GaMe3 adsorbed on AlN(10-10), with one F on each top Al and one H on each top N, associative (non-dissociative) adsorption at 1.08 nm⁻²; r²SCAN+rVV10; Bader charge on the adsorbate (net, positive for electron loss) 0.03 e; vacuum-level change caused by the adsorbate -0.05 eV